{"formula": "adsorbate-free W (110) facet", "case": "surface W atom (bonded to H and 10 W, and to Ta of the adsorbate; 0.1 Å above the adsorbate-free surface's top heavy atom) beside intact adsorbed Ta(NMe2)5, adsorbate coverage of 0.88 per nm²", "xc": "r2SCAN ΔSCF on r2SCAN+rVV10 geometries", "remark": "its lab check passed, but had no case like this; partly dissociated, with a bond stretched by over 18%; at best metastable, as a reacted form is lower", "EB(W 4f7/2) (EF = 0, calibrated to one experimental line) [eV]": 31.19, "W 4f7/2 binding energy shift relative to the substrate peak [eV]": -0.20, "initial-state contribution to the W 4f7/2 core-level shift relative to the substrate peak [eV]": -0.05, "final-state (screening) contribution to the W 4f7/2 binding energy shift from the substrate line [eV]": -0.15}
{"formula": "argutite (GeO₂)", "case": "point defect P_O, atoms exchanged with reservoirs of the pure elements", "xc": "rev-vdW-DF2 with HSE06 band edges", "remark": "an unsure finite-size correction; not checked against measurements", "formation energy (EF = Eg/2) [eV]": 5.25, "preferred defect charge q with the electron chemical potential at mid-gap [e]": 5}